Calculated properties

We ran vdW-DF-C09 on Sc3Ti2GaCo6 [Immm] and found that its net magnetic moment is 0.11 μB per atom. We ran HSE06 hybrid DFT on VPd3 [Pm-3m] and found that its net magnetic moment is 0.54 μB per atom. When Ag2CoSnS4 [I-42m] is calculated with vdW-DF, the net magnetic moment is 0.00 μB per atom. We ran PBEsol+U on R-phase BiFeO3 (under uniaxial strain of -1.5% in the [0001] direction, other dimensions fixed) and found that its net magnetic moment is 0.00 μB per atom. As measured, BiFeO3 (perovskite) has a saturation moment per atom of 0.01 μB (in a saturating field, 5 K, weak ferromagnetism of canted antiferromagnet, epitaxial film, SQUID magnetometry).